InGaSSe (R3m), sheet, 1 layer; PBE+D3(BJ); formation energy -0.50 eV per atom
fluorite-type Al₂Au, point defect Alᵢ⁰, 24-atom cell, Au-rich; GGA-PBE (remark: doubtful: it includes the strain energy of another functional's geometry); formation energy 2.26 eV